Simulation summary

At the LAK with a full core hole on r2SCAN geometries level, an O atom (neighbours Ga at 1.83 Å (which has 4 O), Ga at 1.89 Å (5 O), Ga at 2.14 Å (5 O); 1.59 Å from the defect) at an O vacancy (charge +2; the missing O was bonded to 3 Ga; nearest metals Ga at 1.4 Å, Ga at 2.0 Å, Ga at 2.3 Å, Ga at 2.7 Å and Ga at 3.3 Å) in amorphous Ga2O3 (1 eV broadening, energy scale calibrated to ZnO's measured peak) (remark: such values missed their lab check; a learned potential made the glass) shows an E_onset (O K-edge, σ = 0.25 Mb) of 531.99 eV, an intensity-weighted mean energy of the O K-edge absorption (528–548 eV) of 538.89 eV, a position of the 1st of 4 absorption peaks at the O K edge of 533.4 eV, an E_peak (O K-edge XAS, 2nd of 4 peaks) of 536.4 eV, an O K-edge XAS peak energy E_peak (3rd of 4) of 539.1 eV and an O K-edge XANES peak energy (peak 4 of 4) of 541.3 eV.

At the ωB97M-V/SMD//B3LYP-D4 level, the aqueous cleavage of the Si-Si bond of SiH2(NH2)-SiH3 (a cluster model of silicon-rich nitride) by HF (3 further explicit waters, etchant at 1 mol/L, an alternative to the lowest path found, associative path) (remark: this method missed its lab check; rough, as a constrained structure stands in for a saddle) shows a Gibbs free energy barrier at 25 °C (largest rise from the reactants or any preceding minimum) of 106.7 kJ mol⁻¹.

At the r2SCAN level, Li on Al's site in YAG (Y3Al5O12) (space group Ia-3d) (on the 24d site with 4 O neighbours at a mean 1.77 Å) (remark: the spin is unsure) shows a number of unpaired electrons in the -1 charge state of 1 and a number of unpaired electrons in the -2 charge state of 0.0.

At the HSE06 on r2SCAN geometries level, a Ga atom (bonded to 4 O; 3.79 Å from the defect) at interstitial H (charge -1; as a hydroxyl; nearest metals Ga at 2.3 Å, Ga at 2.6 Å, In at 2.7 Å, Ga at 2.8 Å and Ga at 3.1 Å) in amorphous In-Ga oxide (In:Ga = 1:5) (remark: such values missed their lab check; a learned potential made the glass; metals trap two of the electrons, and in HSE06 such forms are almost never as stable as charge +1) shows a ⁷¹Ga C_Q of 15.7 MHz.

According to LAK on r2SCAN geometries, a Zn atom (bonded to 3 O; to 4 O without the defect; 2.14 Å from the defect) at an O vacancy with two H 3.4 and 5.8 Å away (charge +2; as one H on metal and a hydroxyl; the missing O was bonded to 2 Ga and 1 Zn; the metals nearest to the vacant site are Ga at 1.7 Å, Ga at 2.0 Å, Zn at 2.2 Å, Ga at 3.3 Å and Zn at 3.4 Å) in amorphous gallium-zinc oxide (2:1 Ga:Zn) (remark: such values missed their lab check; a learned potential made the glass; includes a lasting rearrangement of the glass) has an electric quadrupole interaction constant C_Q(⁶⁷Zn) of 52.3 MHz.

At the DD-PBE0 on HSE06 geometries level, a vanadium substitutional on titanium in anatase titanium(IV) oxide (charge +2, spin 1/2, about C1 symmetry, nucleus: Ti with 6 O at 1.88 to 2.23 Å, 2.23 Å from the atom with the most spin) (remark: a lower, rearranged state exists) shows a net unpaired spin inside the atomic Voronoi polyhedron of -0.009 electrons.

At the HSE06 on r2SCAN geometries level, an In atom (bonded to 6 O; 3.88 Å from the defect) at an O vacancy (charge 0; the missing O was bonded to 4 In; nearest metals In at 1.7 Å, In at 2.0 Å, In at 2.5 Å, In at 2.9 Å and Zn at 3.7 Å) in a-In–Ga–Zn–O with cation ratio In:Ga:Zn = 10:1:1 (remark: such values missed their lab check, which had only other elements; a learned potential made the glass) shows a nuclear quadrupole interaction constant C_Q(¹¹⁵In) of -242 MHz.

According to r2SCAN+rVV10//rev-vdW-DF2, the decomposition of surface-bound HCHO to surface-bound HCO and H on Ru(0001) with 2.9 coadsorbed CH2CHCH2 per nm² (1.02 nm² of surface per periodic cell) (remark: not checked against measurements; an adsorbed state may be short-lived) has an energy change of the surface reaction, each species adsorbed on its own of -0.41 eV.

At the r2SCAN+rVV10 + transition-state theory with a kT/h prefactor level, trivalent Si center back-bonded to two Si atoms and one O atom near the Si(001)/HfSiO4 interface (0.7 Å into the Si from interface 1, the upper (001) face of Si against HfSiO4, total charge 0, reaction: Si-H + H′2 → Si-H′ + HH′) (remark: one path at one site in one model; the same calculation in HSE06 missed its lab check) shows a decadic logarithm of the forward rate constant in 1/s, corrected for zero-point energy, at 125 °C of -13.9 and a decadic logarithm of the forward rate constant in 1/s, corrected for zero-point energy, at 400 °C of -2.7.

At the HSE06 level, a zirconium–oxygen defect pair (Zr_Al–O_N) in 2H-aluminium nitride (charge -1, spin 1/2, about Cs symmetry, nucleus: Al with 4 N at 1.85 to 1.89 Å, 3.32 Å from the atom with the most spin, mean of 2 alike) (remark: the isotropic part lacks core polarization) shows a smallest-magnitude principal value of the ²⁷Al hyperfine tensor of 22.0 MHz, an intermediate-magnitude principal component of A(²⁷Al) of 22.4 MHz and a largest-magnitude principal value of the ²⁷Al hyperfine tensor of 26.4 MHz.

According to HSE06-D3(BJ)//r2SCAN+rVV10 with a CCSD(T) cluster correction, the etch step (*Ge)SiH2F → *GeH + SiHF(g) (SiHF leaving) on Ge(111):H (1 H per top Ge) (computational cell spanning 1.25 nm² in the surface plane) (remark: r2SCAN+rVV10 missed its lab check on barriers; the products lie above the transition state; the saddle covers only part of the step) has a kinetic barrier of 2.19 eV and an overall energy barrier (largest increase from any state to a subsequent one, including desorption) of 2.52 eV.

According to r2SCAN+rVV10//rev-vdW-DF2, adsorbed C2H5 → adsorbed CH3CH + adsorbed H on η2-CuAl(001) with Al/Cu termination, lattice axes labelled so that b < c < a (remark: the same calculation in rev-vdW-DF2 missed its lab check) has an activation energy from the adsorbed reactant of 1.84 eV.